Calculated properties

| Compound | Space group | Functional | Remark | Result |
|---|---|---|---|---|
| In₄Ca₂SO₇ | R3m, No. 160 | r2SCAN meta-GGA | without LO-TO splitting | highest optical phonon frequency at Γ 572 cm⁻¹ |
| Nb₂YGe₂ | I4/mmm, No. 139 | PET-OMat-S (machine-learned potential) | - | volume 19.8 Å³ per atom |